Calculated properties

## HfTi$_{3}$O$_{8}$ (hafnium titanium oxide) (C2/m), under biaxial strain of +1.2% in the (001) plane
PET-OMat-S (machine-learned potential) results
E$_{strain}$: 3.041 meV atom⁻¹
average in-plane stress (σ$_{xx}$ + σ$_{yy}$)/2 (tensile > 0): 3.680 GPa

## CdZnSeTe (Pmm2), -2.4% biaxial strain in the (100) plane
r2SCAN results
E$_{strain}$: 9.807 meV atom⁻¹
average in-plane stress (σ$_{xx}$ + σ$_{yy}$)/2 (tensile > 0): -2.212 GPa

## K2ZrWO6 (P4/mmm), -1.6% biaxial strain in the (100) plane
PET-MAD-S 1.6 (machine-learned potential) results
E$_{strain}$: 8.034 meV atom⁻¹
average in-plane stress (σ$_{xx}$ + σ$_{yy}$)/2 (tensile > 0): -6.268 GPa

## LiAg$_{7}$O$_{4}$ (lithium silver oxide) (C2/m), biaxially strained by +3% in the (100) plane, cell otherwise fixed
SevenNet-l3i5+D3(BJ) (machine-learned potential) results
remark: doubtful: it relaxed to a cell whose proportions differ from the given one's by over 8%
E$_{strain}$: 14.42 meV atom⁻¹
average in-plane stress (σ$_{xx}$ + σ$_{yy}$)/2 (tensile > 0): 4.225 GPa

## GeO$_{8}$Sn$_{3}$ (Cmmm), uniaxial strain ∥ [001]: -1%
PET-MAD-S 1.6 (machine-learned potential) results
E$_{strain}$: 1.321 meV atom⁻¹
uniaxial normal stress (compression negative): -3.650 GPa

## Ru-Ir compound RuIr (P$\bar{6}$m2), under biaxial strain of -1% in the (10$\bar{1}$0) plane
PET-OMat-S (machine-learned potential) results
E$_{strain}$: 5.543 meV atom⁻¹
average in-plane stress (σ$_{xx}$ + σ$_{yy}$)/2 (tensile > 0): -6.449 GPa

## rhombohedral Br$_{3}$CsGe (R3m), under biaxial strain of +1% in the (0001) plane
PBE results
E$_{strain}$: 0.321 meV atom⁻¹
average in-plane stress (σ$_{xx}$ + σ$_{yy}$)/2 (tensile > 0): 0.142 GPa

## Sn6GeSi9 (R3m), -1.5% uniaxial strain along [11-20]
PBEsol results
E$_{strain}$: 0.955 meV atom⁻¹
uniaxial normal stress (compression negative): -0.998 GPa

## Ba$_{2}$HfS$_{4}$ (barium hafnium sulfide) (I4/mmm), under biaxial strain of -1.5% in the (100) plane
PBE results
E$_{strain}$: 5.434 meV atom⁻¹
average in-plane stress (σ$_{xx}$ + σ$_{yy}$)/2 (tensile > 0): -2.162 GPa

## BGaNP (P$\bar{6}$m2), uniaxial strain ∥ [11$\bar{2}$0]: +1.6%
PBE+D3(BJ) results
E$_{strain}$: 4.187 meV atom⁻¹
uniaxial normal stress (compression negative): 5.683 GPa

## TiMo$_{2}$NiSi$_{4}$ (titanium molybdenum nickel silicide) (Pm), uniaxial strain ∥ [100]: -1%
SevenNet-0 (machine-learned potential) results
remark: doubtful: it relaxed to a cell whose proportions differ from the given one's by over 8%
E$_{strain}$: 0.499 meV atom⁻¹
uniaxial normal stress (compression negative): -1.189 GPa

## MgCo$_{3}$O$_{4}$ (magnesium cobalt oxide) (P2/m), uniaxial strain ∥ [010]: -1.2%
rigid-ion Morse (force field) results
remark: doubtful
E$_{strain}$: 1.087 meV atom⁻¹
uniaxial normal stress (compression negative): -3.048 GPa

## FNaNb$_{4}$O$_{5}$ (P4/mmm), under biaxial strain of -2% in the (001) plane
PET-OMAD-S (machine-learned potential) results
E$_{strain}$: 15.04 meV atom⁻¹
average in-plane stress (σ$_{xx}$ + σ$_{yy}$)/2 (tensile > 0): -9.923 GPa

## O$_{2}$SSeSr$_{2}$ (Cc), under biaxial strain of +2% in the (001) plane
PET-MAD-S 1.6+D3(BJ) (machine-learned potential) results
E$_{strain}$: 6.408 meV atom⁻¹
average in-plane stress (σ$_{xx}$ + σ$_{yy}$)/2 (tensile > 0): 2.310 GPa

## tausonite (O$_{3}$SrTi), uniaxial strain ∥ [001]: -2%
optB88-vdW results
E$_{strain}$: 4.596 meV atom⁻¹
uniaxial normal stress (compression negative): -6.238 GPa

## CsI$_{6}$RbTe (F$\bar{4}$3m), +4.5% [001] uniaxial strain, lateral dimensions fixed
LDA results
E$_{strain}$: 5.666 meV atom⁻¹
uniaxial normal stress (compression negative): 0.928 GPa

## SSeSn (P2$_{1}$/m), under biaxial strain of -1.6% in the (100) plane
MACE-MPA-0+D3(BJ) (machine-learned potential) results
E$_{strain}$: 5.834 meV atom⁻¹
average in-plane stress (σ$_{xx}$ + σ$_{yy}$)/2 (tensile > 0): -2.553 GPa

## C, 2D slab, biaxial in-plane strain ε = +2.4%
PBE results
E$_{strain}$: 36.94 meV atom⁻¹
avg. in-plane σ$_{2D}$ (tension > 0): 8.861 N/m

## La$_{2}$O$_{3}$ (lanthanum oxide) (P$\bar{3}$m1), biaxially strained by +2.4% in the (10$\bar{1}$0) plane, cell otherwise fixed
PET-MAD-S 1.6 (machine-learned potential) results
E$_{strain}$: 13.14 meV atom⁻¹
average in-plane stress (σ$_{xx}$ + σ$_{yy}$)/2 (tensile > 0): 5.104 GPa

## SSeZn$_{2}$ (P6$_{3}$mc), under biaxial strain of +3% in the (0001) plane
PBE results
E$_{strain}$: 14.54 meV atom⁻¹
average in-plane stress (σ$_{xx}$ + σ$_{yy}$)/2 (tensile > 0): 3.518 GPa

## NbCoSn (F-43m), +0.75% biaxial strain in the (001) plane
PBEsol results
E$_{strain}$: 1.896 meV atom⁻¹
average in-plane stress (σ$_{xx}$ + σ$_{yy}$)/2 (tensile > 0): 2.591 GPa

## α-LiAlO2 (R-3m), -1.5% uniaxial strain along [0001]
PET-OMat-S+D3(BJ) (machine-learned potential) results
E$_{strain}$: 1.607 meV atom⁻¹
uniaxial normal stress (compression negative): -4.346 GPa

## Ag$_{2}$AsFO$_{3}$ (C2/c), -4.5% [100] uniaxial strain, lateral dimensions fixed
SevenNet-0 (machine-learned potential) results
E$_{strain}$: 6.007 meV atom⁻¹
uniaxial normal stress (compression negative): -2.876 GPa

## Pb2LaNbO6 (Pmm2), -3% uniaxial strain along [001], other dimensions held
MACE-MPA-0 (machine-learned potential) results
E$_{strain}$: 2.242 meV atom⁻¹
uniaxial normal stress (compression negative): -1.349 GPa